CoCu₆Al₇ (space group P2/m, #10) by HSE06 hybrid DFT → near-Fermi-level density of states (DOS, window half-width ≈ 0.4 eV) 0.183 states/eV per atom
orthorhombic Mo₂C by r2SCAN meta-GGA → near-Fermi-level density of states (DOS, window half-width ≈ 0.4 eV) 0.544 states/eV per atom
NbFe₂Co₈ (space group C2/m, #12) by r2SCAN meta-GGA → near-Fermi-level density of states (DOS, window half-width ≈ 0.4 eV) 0.829 states/eV per atom, spin polarisation in the vicinity of the Fermi level -46.87 %, maximum spin magnetic moment on a single atom 2.790 Bohr magnetons
Mo2NbSnS8 (space group Amm2), -0.8% uniaxial strain along [001] by HSE06+D3(BJ) → near-Fermi-level density of states (DOS, window half-width ≈ 0.4 eV) 0.243 states/eV per atom, elastic strain energy 0.457 meV atom⁻¹, uniaxial stress (+ tensile, − compressive) -1.106 GPa
Fe₃CoPtNi₇ (space group Pmmm, #47) by v2-sregTM → near-Fermi-level density of states (DOS, window half-width ≈ 0.4 eV) 0.720 states/eV per atom, spin polarisation in the vicinity of the Fermi level -55.90 %, maximum spin magnetic moment on a single atom 2.972 Bohr magnetons
FeRhO4 (space group I41md) by DFT-LDA → near-Fermi-level density of states (DOS, window half-width ≈ 0.4 eV) 0.590 states/eV per atom, maximum spin magnetic moment on a single atom 1.245 Bohr magnetons
Ni4AgSe8 (space group F-43m) by HSE06 hybrid DFT → near-Fermi-level density of states (DOS, window half-width ≈ 0.4 eV) 0.413 states/eV per atom
Zr₆C₃N₂ (space group C2/m, #12) by r2SCAN meta-GGA → near-Fermi-level density of states (DOS, window half-width ≈ 0.4 eV) 0.298 states/eV per atom
NbPt (space group Pnma, #62), on the lattice of NbCo by HSE06 hybrid DFT → near-Fermi-level density of states (DOS, window half-width ≈ 0.4 eV) 0.457 states/eV per atom
Y3Pd2Al7 (space group R-3m) by r2SCAN+rVV10 → near-Fermi-level density of states (DOS, window half-width ≈ 0.4 eV) 0.447 states/eV per atom
Ta8Nb2Pd (space group C2/m), -0.8% uniaxial strain along [010] by GGA-PBEsol → near-Fermi-level density of states (DOS, window half-width ≈ 0.4 eV) 0.947 states/eV per atom, elastic strain energy 0.660 meV atom⁻¹, uniaxial stress (+ tensile, − compressive) -1.413 GPa
V8Ru3Pd (space group P4/mmm) by BLYP → near-Fermi-level density of states (DOS, window half-width ≈ 0.4 eV) 1.042 states/eV per atom, spin polarisation in the vicinity of the Fermi level 0.79 %, maximum spin magnetic moment on a single atom 0.084 Bohr magnetons